Calculated properties

When an O atom (bonded to 1 In, 1 Ga and 1 Zn; 3.25 Å from the defect) at an O vacancy (charge 0; the missing O was bonded to 1 In, 1 Ga and 2 Zn; nearest metals Zn at 1.5 Å, Ga at 2.0 Å, Zn at 2.3 Å, In at 2.9 Å and Ga at 3.3 Å) in amorphous InGaZnO₄ is calculated with r2SCAN (remark: such values missed their lab check; a learned potential made the glass), the quadrupole coupling C_Q of ¹⁷O is 5.02 MHz and the field-gradient asymmetry η is 0.57.